formula & space group & case & theory & result \\
\hline
Sc2AlIn3N6 & C2/m & (010) surface, 14.3 Å film & LDA & mean nearest-neighbor separation 2.122 Å; film thickness (nucleus to nucleus) 12.64 Å; shortest interatomic distance 1.974 Å \\
NiPt & - & (110) film, about 8 Å thick ({100} on the underlying cubic axes), with Au for the outermost Pt & PBEsol & mean nearest-neighbor separation 2.550 Å; z$_{max}$ − z$_{min}$ of the atomic positions 5.932 Å; distance from a substituent to the closest unsubstituted atom of the slab 2.618 Å \\